Computed values

tetragonal MgZnSn2As4 [I-4], for T = 600 K / r2SCAN+rVV10 / lattice thermal conductivity 5.5 W/(m K) / isotopically pure lattice thermal conductivity 5.5 W/(m K) / lattice thermal conductivity in 100 nm grains 2.9 W/(m K) / lattice thermal diffusivity 3.5 mm²/s / isochoric heat capacity 1.56 MJ/(m³ K) / heat capacity weighted anharmonic linewidth percent of frequency 2.1
tetragonal Rb2CaH4 [I4/mmm], free carriers (electrons) / HSE06 with spin–orbit coupling / highest power factor over relaxation time (300 K) 17 ×10¹⁰ W/(m K² s) / highest power factor over relaxation time (600 K) 34 ×10¹⁰ W/(m K² s) / highest power factor over relaxation time (900 K) 54 ×10¹⁰ W/(m K² s)